1. (112̄0) Ag1 As1 Ba1 surface (P6₃/mmc), film thickness 6.8 Å: r2SCAN meta-GGA electron affinity (EA) 3.5 eV
2. I1 In1 (Cmcm), isolated sheet, 1L: HSE06@PBE electron affinity (EA) 2.4 eV